[r2SCAN+rVV10//rev-vdW-DF2] dissociation of adsorbed CHCCHCC into adsorbed CHCC and CHC on the Al/Co-terminated CoAl(110) surface bearing 6.6 O atoms per nm², 0.91 nm² cell (remark: not checked against measurements; the layer rearranges into a higher form than its reference, and a lower one may exist; the energy of spin polarization is rev-vdW-DF2's; the slab's lower magnetic state isn't used): reaction energy at infinite separation of the adsorbed species = -0.48 eV
[RPBE//r2SCAN+rVV10] low-cristobalite SiO2(101) carrying 4.9 single (Q³) SiOH groups per 100 Å², reaction O-AlMeCl* + H2O → O-AlMe(OH)* + HCl (co-reactant's ligand exchange; following O-H* + AlMe2Cl → O-AlMeCl* + CH4; the grafted Al is bonded to one O and one OH of the surface), 1.63 nm² cell (remark: not checked against measurements): net energy change from isolated reactants to isolated products = 0.12 eV, ΔE (separated reactants → adsorbed products, before desorption) = 0.05 eV, volatile by-product desorption energy = 0.07 eV
[optB88-vdW//rev-vdW-DF2] step HCOOH* → CHOH* + O* on DMBD-precovered Ru(0001) (1.3 DMBD/nm²), 1.59 nm² cell, dmbd: 2,3-dimethylbutadiene (remark: not checked against measurements; an adsorbed state may be short-lived): reaction energy at infinite separation of the adsorbed species = -0.65 eV
[r2SCAN+rVV10] glassy As2Se3, reaction As-Se + HCl → As-Cl + H-Se of one molecule with one As-Se bond, at one 2.41 Å bond picked as typical, with the attacked As bonded to 3 Se, and the leaving Se to 2 As at an angle of 93° to the bond (remark: this method missed its lab check on reaction energies; a learned potential made the glass): energy change on reaction, starting from the free gas and the gas-free glass (negative when favoured) = 0.40 eV
[optB88-vdW//rev-vdW-DF2] the reaction CH3C(CH2)NH2* → CH2C(CH2)NH2* + H* on Al/Cu-terminated η2-CuAl(001) (axes b < c < a) (remark: not checked against measurements): reaction energy at infinite separation of the adsorbed species = 0.26 eV
[r2SCAN on r2SCAN+rVV10 geometries] organosilicate glass (SiCOH) with one methyl group to each Si (modelled as Si22C22O33H66), reaction Si-CH3 + HBr → Si-Br + CH4 of one molecule with one Si-CH3 bond, at one 1.85 Å bond picked for a low product, with the attacked Si bonded to 2 O and 2 C, and the leaving C to 3 H and 1 Si at angles of 111°, 111° and 112° to the bond (remark: the same calculation in r2SCAN+rVV10 missed its lab check on reaction energies; the glass is a bond-switching model): reaction energy E_rxn (w.r.t. the isolated molecule and bare glass, by-product outgassed, negative if downhill) = -1.17 eV
[rev-vdW-DF2//r2SCAN+rVV10] F-terminated m-HfO2(-111) (18.3 F nm⁻²), ligand transfer F* + AlCl2(CH3) → Cl* + AlFCl(CH3), which hands Cl to a top Hf atom (originally bonded to 5 F and 3 O), 1.31 nm² cell (remark: not checked against measurements; other bonds change too; the starting site has a lower form; the surface is metastable, as it has a lower form): energy of reaction between the separated reactants and the separated products = 0.46 eV, reaction energy before product desorption, relative to the separated reactants = 0.35 eV, ΔE_des of the gaseous product = 0.11 eV
[RPBE//rev-vdW-DF2] BHOC(CH3)(CHC(CH3)(O))* → acac* + BH* on Ir(100), acac: acetylacetonate (remark: not checked against measurements): reaction energy at infinite separation of the adsorbed species = -0.54 eV
[optB88-vdW//rev-vdW-DF2] reaction Ti(cyclo[CCHCHCHCH])(CH3)2(Cp)* → Ti(CH3)2(Cp)* + cyclo[CCHCHCHCH]* on Si-terminated C49-TiSi2(021) (axes a < c < b) (remark: this method puts whole depositions too far uphill): reaction energy at infinite separation of the adsorbed species = 0.13 eV
[r2SCAN+rVV10] pristine Rh(111) surface, reaction CCTBA → CO* + C11H10Co2O5* (dissociative adsorption), 0.99 nm² cell (remark: not checked against measurements; other bonds change too; r2SCAN+rVV10's magnetism here may be an artefact): energy of the product relative to the separated reactants = -6.73 eV
[optB88-vdW//rev-vdW-DF2] CH3CCHCCH3* → CH3CCHCCH2* + H* step on the (101) face of Al/Cu-terminated θ-CuAl2 (remark: not checked against measurements; the surface itself rearranges): reaction energy at infinite separation of the adsorbed species = 0.13 eV
[r2SCAN+rVV10//rev-vdW-DF2] reaction Zr(CH3)* + H* → Zr* + CH4* on Al-terminated D023-ZrAl3(110) (remark: this method puts whole depositions too far uphill): reaction energy at infinite separation of the adsorbed species = 0.30 eV
[rev-vdW-DF2] reaction Ru(cyclo[C(CH2CH2)CHCHCHCH])(EtCp)* → Ru(EtCp)* + cyclo[C(CH2CH2)CHCHCHCH]* on Al/Ru-terminated RuAl(110) (remark: this method puts whole depositions too far uphill; an adsorbate's ring lies on the surface, and has nearly left its metal): reaction energy at infinite separation of the adsorbed species = -0.63 eV
[RPBE//rev-vdW-DF2] bond scission of adsorbed SiI3CH3 that gives CH3* and SiI3* on the Si-terminated (110) surface of Mo5Si3 (remark: not checked against measurements): reaction energy at infinite separation of the adsorbed species = -0.13 eV
[rev-vdW-DF2] reaction Si2H6* → 2 SiH3* on Ni/Si-terminated NiSi(111) precovered with 1.9 Me-amd per nm², 1.54 nm² cell, Me-amd: N,N'-dimethylacetamidinate (remark: not checked against measurements; an adsorbed state may be short-lived; the layer rearranges into a higher form than its reference, and a lower one may exist; the search may have missed a lower arrangement of the layer): reaction energy at infinite separation of the adsorbed species = -1.01 eV
[optB88-vdW//rev-vdW-DF2] the reaction Si3H8* + F* → SiH3SiH2SiH2* + HF* on Si-terminated HfSi(210) (axes b < c < a) (remark: not checked against measurements; an adsorbate has partly split): reaction energy at infinite separation of the adsorbed species = 1.17 eV
[rev-vdW-DF2] PF3* → PF2* + F* on the Al-terminated NiAl(100) surface (remark: not checked against measurements; an adsorbate has partly split): reaction energy at infinite separation of the adsorbed species = -1.75 eV
[RPBE//r2SCAN+rVV10] Si0.5Ge0.5(100)-(2×1):H (one H per dimer atom), etch step F2(g) → F (on a further Si) + F (on the site's own Ge), with the surface's Si-Ge and Ge-Si parted, and Si-Ge formed (the first reaction of F2 near the Ge-Ge back bond of (*Ge)(*Si)(*SiH)GeH), at a site with one Ge that starts bonded to H at 1.54, Si at 2.40, Si at 2.46 and Ge at 2.44 Å, 1.22 nm² cell (remark: not checked against measurements; one random arrangement of the alloy): E(product) − E(separated reactants) = -5.33 eV
[RPBE//rev-vdW-DF2] the reaction SiFI3* → SiI3* + F* on Co/Si-terminated CoSi2(110) (remark: not checked against measurements): reaction energy at infinite separation of the adsorbed species = -0.81 eV
[r2SCAN+rVV10] hydroxylated α-phase Al2O3(0001) at 15.3 bridging OH per nm², reaction O-H* + O-La(OH)2* → (O)2La(OH)* + H2O (condensation; following O-H* + LaCp3 → O-La(C5H5)2* + CpH and then O-La(C5H5)2* + H2O → O-La(C5H5)(OH)* + CpH and then O-La(C5H5)(OH)* + H2O → O-La(OH)2* + CpH; the grafted La is bonded to one O and two OH of the surface), 1.37 nm² cell (remark: not checked against measurements): energy of reaction including desorption of the gaseous product = 1.55 eV, energy of reaction to the separated products at the best site found = 1.31 eV, reaction energy with the products still adsorbed = 0.47 eV, volatile by-product desorption energy = 1.08 eV
[RPBE//rev-vdW-DF2] the reaction CH3OH* + I* → CH3O* + HI* on Mo(111) (remark: not checked against measurements): reaction energy at infinite separation of the adsorbed species = 1.53 eV
[PBE0-D3(BJ) on r2SCAN+rVV10 geometries] glassy SnO2, reaction Sn-O + CH3OH → Sn-OCH3 + H-O of one molecule with one Sn-O bond, at one 1.92 Å bond picked for a low transition state, with the attacked Sn bonded to 6 O, and the leaving O to 2 Sn at an angle of 140° to the bond (remark: the same calculation in r2SCAN+rVV10 missed its lab check on reaction energies; a learned potential made the glass; other bonds change too; the search is unsure in glasses with a metal; the attacked bond doesn't fully break): energy change on reaction, starting from the free gas and the gas-free glass (negative when favoured) = 0.63 eV
[HSE06-D3(BJ)//r2SCAN+rVV10 with a CCSD(T) cluster correction] mono-H diamond(100)-(2×1), one H per dimer atom, etch step (*C)2(*CH)CH + I(g) → (*C)2(*CH)C• + HI(g) (I• taking H), 1.01 nm² cell (remark: not checked against measurements; without the halogen atom's spin-orbit coupling): energy of reaction between the separated reactants and the separated products = 1.40 eV
[ωB97M-V//r2SCAN+rVV10] GaN(0001) with 0.75 ML F (relative to top-layer Ga), etch step *GaF + *N + HF(g) + H2O(g) → *GaF-F + *N-H + H2O(g), where F is shared with Ga (HF splitting its H-F bond over GaF and N, with H2O as the proton's relay), at a site where one N atom starts bonded to Ga at 1.95, Ga at 1.97, Ga at 1.98, Ga at 1.99 Å, 1.05 nm² cell (remark: not checked against measurements; other bonds change too; the polar slab has an unscreened field; the product isn't quite the equation's): reaction energy before product desorption, relative to the separated reactants = -2.11 eV
[rev-vdW-DF2] surface dissociation step CH3C(CH3)NH* + * → CH3C(CH2)NH* + H* on Hf/N-terminated HfN(100) (remark: not checked against measurements): reaction energy at infinite separation of the adsorbed species = -0.44 eV
[optB88-vdW//rev-vdW-DF2] reaction of Al(CH3CH(CH2)CH3)2* with NiCl2* to form Al(CH3CH(CH2)CH3)2Cl* and NiCl* on Al-terminated Ni2Al3(10-11) (remark: this method puts whole depositions too far uphill): reaction energy at infinite separation of the adsorbed species = -0.16 eV
[r2SCAN+rVV10//rev-vdW-DF2] reaction Si3H8* → SiH3SiH2* + SiH3* on Si-terminated IrSi(011) (axes b < a < c) precovered with 2.5 CH2CHCH2 per nm², 1.57 nm² cell (remark: not checked against measurements; it may split as it lands): reaction energy at infinite separation of the adsorbed species = -3.34 eV
[r2SCAN+rVV10] bare bixbyite In2O3(111), etch step *InBr + HBr(g) → *InBr-Br + H (on 1 O), where Br is shared with In (HBr splitting its H-Br bond; once the site has reacted with 1 HBr), 1.78 nm² cell (remark: not checked against measurements; other bonds change too; the product isn't quite the equation's): E(product) − E(separated reactants) = -2.33 eV
[ωB97M-V//r2SCAN+rVV10] Cl-terminated Si(111) with one Cl per top-layer Si atom, etch step (*Si)3SiCl + Br2(g) → (*Si)2SiBrCl + *SiBr (Br2 breaking the Si-Si back bond), 1.15 nm² cell (remark: not checked against measurements; a ligand bridges two atoms, which the equation doesn't show; other bonds change too): E(product) − E(separated reactants) = 2.52 eV
[r2SCAN+rVV10] otherwise H-covered AlN(0001), reaction OH* + H* → O* + H2(g) (elimination from an adsorbed fragment; the group's H leaves with the other site's H, and its O atom bonds to that site) at two neighbouring top atoms (Al-OH and Al-H), H on three top atoms in four, 1.00 nm² cell (remark: not checked against measurements; the initial surface has a lower form; the surface rearranged as it relaxed): overall reaction energy, products separated = 0.12 eV, ΔE_rxn (adsorbed products, before desorption) = -0.05 eV
[RPBE//rev-vdW-DF2] the reaction Cu(hfac)2* + O* → Cu(hfac)* + CF3C(O)2CHC(CF3)O* on Cu(111), hfac: hexafluoroacetylacetonate (remark: this method puts whole depositions too far uphill): reaction energy at infinite separation of the adsorbed species = 0.17 eV